Calculated properties

- aluminum (Fm-3m), Mg(Al) center, 108-site supercell: DFT (r2SCAN) Mg Bader charge 1.50 e, shortest magnesium-aluminum distance 2.85 Å, distance of the magnesium atom from its nominal lattice position 0.00 Å, nearest-neighbour coordination of magnesium 12, relaxation volume ΔV_rel 4.7 Å3, isotropic elastic dipole P_iso 2.7 eV
- the reaction ZrCpCl* → ZrCl* + (Cp)* on Si-terminated ZrSi2(021) (axes c < a < b): optB88-vdW//rev-vdW-DF2 (remark: the same calculation in rev-vdW-DF2 missed its lab check; DFT didn't follow the whole path) energy barrier for the surface reaction from the adsorbed initial state 1.71 eV
- reaction SF4Cl(g) + e⁻ → SF3Cl⁺(g, loosely bound complex) + F(g) + 2e⁻: B2GP-PLYP-D3(BJ)//ωB97X-D3(BJ) (remark: not checked against measurements) E_th (thermochemical, 0 K) 12.11 eV
- IrH(PF3)4 adsorbed on Si-terminated IrSi(011) (axes b < a < c) precovered with 5.1 Cl per nm², 1.57 nm² cell: optB88-vdW//rev-vdW-DF2 (remark: a rough estimate, and no saddle) penetration energy of the molecule through the preadsorbed layer vs. gas phase 0.30 eV
- a-TiO2 slab with 4.1 surface OH per nm², reaction O-H* + Ru(tmm)(CO)3 → O-Ru(CO)3(tmm·H)* (Ru(tmm)(CO)3 = tricarbonyl(trimethylenemethane)ruthenium) at a full inhibitor layer of pyridine (bound by pyridine + H* → C5H6N*; 1.4 per nm²), 1.46 nm² cell: ωB97M-V//r²SCAN+rVV10 (remark: not checked against measurements; a higher saddle may lie on the way; an unconfirmed saddle; one patch of a glass that a learned potential made; the reference layer relaxed to a lower form) E_TS relative to the separated reactants 0.46 eV, activation energy from the adsorbed state 1.25 eV
- an isolated pair of neutral O and Zr atoms, lowest electronic state found, classical scattering by the repulsive part of the potential, by centre-of-mass energy: scalar-relativistic LDA (remark: not checked against measurements) transport cross section at 100 eV 2.50 Å², transport cross section at 300 eV 1.57 Å², transport cross section at 1000 eV 0.782 Å², transport cross section at 3000 eV 0.350 Å²
- gas-phase reaction WF6(OH2) → WF6 + H2O: ωB97M-V//PBE0-D3(BJ) (remark: this method missed its lab check; a ligand is only loosely held) BDE at 298 K 3.3 kJ mol⁻¹, Gibbs free energy of reaction at 298 K and 1 bar -15 kJ mol⁻¹, Gibbs free energy of reaction at 500 K and 1 bar -31 kJ mol⁻¹, Gibbs free energy of reaction at 700 K and 1 bar -47 kJ mol⁻¹
- rutile TiO2 with 2 Ti replaced by Y and 2 interstitial hydrogen in a supercell of 8 formula units, lowest arrangement found, stress-free, space group Ima2, the ideal rutile cell's axes a ≤ b, single domain at 0 K and fixed strain: DFT-PBEsol (remark: the same calculation in r2SCAN+rVV10 missed its lab check; undoped rutile TiO2 comes out much too soft) mean static relative permittivity 48.9, total (electronic + ionic) dielectric constant along a 42.0, total (electronic + ionic) dielectric constant along b 42.0, static permittivity ε_c 62.6
- amorphous In-Ga oxide (In:Ga = 1:5), O atom (bonded to 1 In and 2 Ga; 3.80 Å from the defect) at an O vacancy holding one H (charge -1; as H on metal; the missing O was bonded to 1 In and 3 Ga; nearest metals Ga at 1.5 Å, Ga at 2.1 Å, Ga at 2.1 Å, In at 2.3 Å and In at 3.5 Å): DFT (r2SCAN) (remark: not checked against measurements; a learned potential made the glass; metals trap two of the electrons, and in HSE06 such forms are almost never as stable as charge +1; without the cell's charged background, about 0.2 eV higher per unit of positive charge; with the core hole its sign may differ) initial-state O 1s core-level binding energy shift relative to the O average in the defect-free film 0.46 eV, initial-state O 1s core-level shift (CLS) from the same atom's binding energy in the pristine structure -0.16 eV
- a-Ga-Zn-O (cation ratio Ga:Zn = 1:5), Zn atom (neighbours O at 1.93, 1.97, 2.03 and 2.08 Å; nearest metal Zn at 2.86 Å; 4.25 Å from the defect) at an O vacancy (charge +1; the missing O was bonded to 2 Ga and 1 Zn; nearest metals Ga at 1.6 Å, Ga at 1.9 Å, Zn at 2.2 Å, Zn at 3.0 Å and Zn at 3.4 Å): HSE06 on r²SCAN geometries (remark: a learned potential made the glass; the structure isn't a minimum in HSE06; this form is never the stable one in HSE06) s-like net spin within the atom's PAW radius 0.002 electrons, p-electron spin moment of the atom within its PAW sphere 0.002 electrons, n_d↑ − n_d↓ in the atom's PAW sphere 0.001 electrons
- amorphous indium gallium zinc oxide with an atomic ratio of In:Ga:Zn = 4:2:3, Zn atom (bonded to 3 O; to 5 O without the defect; 1.96 Å from the defect) at an O vacancy (charge 0; the missing O was bonded to 1 In, 1 Ga and 2 Zn; nearest metals Ga at 1.7 Å, Zn at 1.9 Å, Zn at 2.0 Å, In at 2.9 Å and Ga at 3.2 Å): LAK on r²SCAN geometries (remark: such values missed their lab check; a learned potential made the glass; the sign means little, as η is near 1) ⁶⁷Zn quadrupole coupling constant (C_Q) 14.4 MHz
- one Pt atom on freestanding graphene containing a 55-77 Stone-Wales defect, at the transition state for passing through: r²SCAN+rVV10 distance from the sheet's mid-plane 0.33 Å, net Bader charge of Pt 0.57 e, distance of closest approach between Pt and C atoms 1.94 Å, structural deformation energy of the sheet 10.84 eV
- HCHO(a) → CH2(a) + O(a) on the Al-terminated (001) face of θ-CuAl2: optB88-vdW//rev-vdW-DF2 (remark: not checked against measurements) reaction energy at infinite separation of the adsorbed species -1.73 eV
- amorphous indium gallium zinc oxide with an atomic ratio of In:Ga:Zn = 1:1:2, O atom (bonded to 1 In and 3 Zn; 3.89 Å from the defect) at interstitial H (charge +1; as a hydroxyl; nearest metals Zn at 2.3 Å, In at 2.6 Å, In at 2.8 Å, Ga at 2.8 Å and Zn at 3.3 Å): DFT (r2SCAN) (remark: not checked against measurements; a learned potential made the glass; without the cell's charged background, about 0.2 eV higher per unit of positive charge; with the core hole its sign may differ) initial-state O 1s core-level binding energy shift relative to the O average in the defect-free film 0.00 eV, initial-state O 1s core-level shift (CLS) from the same atom's binding energy in the pristine structure 0.02 eV
- reaction CH3C(CH2)CH3* → CH3C(CH2)CH2* + H* on Al-terminated RuAl(100) precovered with 1.9 tmm per nm², 1.07 nm² cell, tmm: trimethylenemethane: harmonic transition-state theory on r²SCAN+rVV10//rev-vdW-DF2 (remark: the same calculation in rev-vdW-DF2 missed its lab check on clean surfaces' barriers) decadic logarithm of the forward rate coefficient in s⁻¹ at 200 °C 2.6, decadic logarithm of the forward rate coefficient in s⁻¹ at 300 °C 4.4, decadic logarithm of the forward rate coefficient in s⁻¹ at 400 °C 5.7, log10 of the backward rate constant in site⁻¹ s⁻¹ at 300 °C and unit coverages 0.4
- gaseous CrI2, name: chromium diiodide: ωB97M-V//ωB97X-D3(BJ) chromium 3d content of the orbital containing the added electron in the relaxed negative ion 69 %, chromium 4s content of the orbital containing the added electron in the relaxed negative ion 27 %, r_rms of the extra electron's orbital in the relaxed anion 1.4 Å
- amorphous SiO2 with 4.1 OH per nm², band of the symmetric Si-O stretch of OH bonded to Si (mixed with the motion of the slab's own bonds; one mode per cell) at the reacting site after the step O-H* + SiMe3Cl → O-SiMe3* + HCl, 1.5 nm² cell: r²SCAN+rVV10 (remark: one small patch, and a learned potential made the glass; the product may have lower forms) average interatomic distance in the bonds that stretch 1.623 Å, interatomic force constant along the bond axis, from the Cartesian Hessian 26.7 eV/Å², band composition (share of the assigned motion) 50 %
- C_S point defect in suspended monolayer 1T-PtS2: rev-vdW-DF2 (remark: a lower bound, as the guest's own compounds aren't counted; not checked against measurements) neutral-defect formation energy (platinum-rich, C from graphite) 3.10 eV, neutral-defect formation energy (sulfur-rich, C from graphite) 3.60 eV
- CH3N(C)CH3* → CH3N(C)CH2* + H* on Ru(0001): optB88-vdW//rev-vdW-DF2 (remark: the same calculation in rev-vdW-DF2 missed its lab check) energy barrier for the surface reaction from the adsorbed initial state 0.95 eV
- cobalt disilicide (Fm-3m), free-standing [100] nanowire (d = 1.64 nm), 90 atoms per repeat, as Co30Si60: DFT (r2SCAN) (remark: partly reconstructed from the ideal cut) average bond length change upon relaxation from the ideal cut -0.4 %, max. NW cross-sectional width (nucleus to nucleus) 15.7 Å
- gaseous NbH, name: niobium monohydride: binary-encounter-Bethe (BEB) theory on Hartree-Fock orbitals with an ωB97M-V threshold (remark: not checked against measurements; Hartree-Fock's electronic state may differ from DFT's) electron-impact TICS at 50 eV 6.98 Å², electron-impact TICS at 70 eV 6.83 Å², electron-impact TICS at 100 eV 6.29 Å², electron-impact TICS at 200 eV 4.71 Å², electron-impact TICS at 500 eV 2.67 Å², electron-impact TICS at 1000 eV 1.60 Å²
- IGZO (P2/m), N(i) center, Ga and Zn ordered in rows, charge +3, atom: In with 6 O at 2.09 to 2.37 Å and 1 N at 2.33 Å, 2.3 Å from the defect: r²SCAN ΔSCF (remark: such values missed their lab check, which had only other elements) In 3d binding energy shift with respect to the corresponding site in the pristine bulk 0.98 eV, In 3d core-level shift with respect to the site-averaged pristine bulk value 0.95 eV, initial-state contribution to the In 3d core-level shift relative to the same site in the perfect crystal 1.02 eV, final-state term of the In 3d CLS (referenced to the equivalent site in the defect-free bulk) -0.04 eV
- GaAl7N8 (Cm), H(N) center, an ordered alloy, on the 4b site with 3 Al + 1 Ga neighbours at a mean 1.90 Å: DD-RSH-CAM shortest H–Al bond length, q = -2 1.73 Å, H dopant offset from the lattice site at q = -2 1.19 Å
- gaseous MoSCl4⁺, doublet, rearranged, cation of: tetrachlorosulfidomolybdenum: ωB97X-D3(BJ) min. Hirshfeld spin on one Cl atom 0.04, maximum Hirshfeld spin population on a single Cl atom 0.14